Calculated properties

crystal, symmetry, case, theory, remark, A_iso(¹¹⁵In) [MHz], axial hyperfine parameter b for indium-115 (with A∥ = a + 2b) [MHz]
bixbyite In2O3, Ia-3, "zirconium–magnesium complex (Zr_In–Mg_In), charge +1, spin 1/2, on the In site with 6 O at a mean 2.18 Å and the In site with 6 O at a mean 2.19 Å, about C1 symmetry, nucleus: In with 6 O at 2.13 to 2.19 Å, 2.19 Å from the atom with the most spin", DD-PBE0 on HSE06 geometries, the isotropic part lacks core polarization, -158, -4.01